Computed values

Task: estimate the r²SCAN result for Ta₃NbW (C2/m).
Answer: imaginary part of the dielectric constant due to interband transitions at 3 eV 18 and imaginary part of the dielectric constant due to interband transitions at 5 eV 19

Q: What does r²SCAN give for RbV₂O₄(IO₃)₃ (Ima2)?
A: The V NQCC (absolute value) is 8.72 MHz and the highest NQR transition frequency for V is 1.71 MHz.